Computed values

SnZnS2 [R3m] | PBE0@PBE | theoretical band gap 2.2 eV
ordered GaTe0.5Se0.5 [P3m1] | PBE+D3 | mean electron effective mass 0.07 electron masses